Calculated properties

We ran PBEsol on r2SCAN geometries on Al on Hf's site (3.3 Å into the monoclinic HfO2(010) from the electrode's outer plane; nearest its centre are Al at 0.0 Å, O at 1.8 Å and O at 1.8 Å) in a stack of monoclinic HfO2(010) between TiN(001) electrodes with 3.7 more O per nm² (remark: atoms' shifts narrowly missed their lab check; one small model of the interface) and found that its defect-induced initial-state ΔE$_{B}$(Ti 2p) for one atom at a distance of 3.5 Å from the defect center is 0.19 eV, its defect-induced initial-state ΔE$_{B}$(Hf 4f) for one atom at a distance of 3.6 Å from the defect center is 0.08 eV, its defect-induced initial-state ΔE$_{B}$(O 1s) for one atom at a distance of 3.6 Å from the defect center is 0.06 eV and its defect-induced initial-state ΔE$_{B}$(N 1s) for one atom at a distance of 3.6 Å from the defect center is -0.14 eV. We ran PBEsol on r2SCAN geometries on a Ti vacancy (in the electrode's outer plane that the polarization points towards; nearest its centre are N at 2.1 Å, N at 2.1 Å and N at 2.1 Å) in a stack of TiN(111)/o-Hf$_{0.5}$Zr$_{0.5}$O$_{2}$/TiN(111) capacitor with 5.6 excess O atoms/nm² (remark: atoms' shifts narrowly missed their lab check; one small model of the interface; the oxide has a head-to-head domain wall) and found that its defect-induced Ti 2p BE shift without final-state effects (one atom 3.0 Å from the defect center, higher signed value of the 2 site types there) is 0.16 eV, its defect-induced initial-state ΔE$_{B}$(Hf 4f) for one atom at a distance of 3.2 Å from the defect center is -0.28 eV and its defect-induced initial-state ΔE$_{B}$(Hf 4f) for one atom at a distance of 3.3 Å from the defect center is -0.17 eV.